Simulation summary

With r2SCAN+rVV10, we obtain for the tetragonal polymorph of Hf0.5Zr0.5O2 (P42/nmc) with 6.25% of its cation sites taken by Mg and 6.25% by W (unstressed, disorder represented by a single Hf14Zr14Mg2W2O64 quasirandom cell) (remark: the tetragonal cell is distorted, and is tetragonal only on average) an average transverse effective charge Z*T of Mg of 2.31 e, an average transverse effective charge Z*T of Hf of 5.28 e, an average transverse effective charge Z*T of Zr of 5.38 e, an average transverse effective charge Z*T of W of 6.73 e and an average transverse effective charge Z*T of O of -2.61 e.

Calculations on the tetragonal (P42/nmc) phase of Hf0.75Zr0.25O2 doped with Mg on 6.25% of cation sites, with 3.12% of the O sites vacant for charge compensation (unstressed, disorder represented by a single Hf23Zr7Mg2O62 quasirandom cell) with r2SCAN+rVV10 (remark: the tetragonal cell is distorted, and is tetragonal only on average) yield an average transverse effective charge Z*T of Mg of 2.25 e, an average transverse effective charge Z*T of Hf of 5.16 e, an average transverse effective charge Z*T of Zr of 5.30 e and an average transverse effective charge Z*T of O of -2.59 e.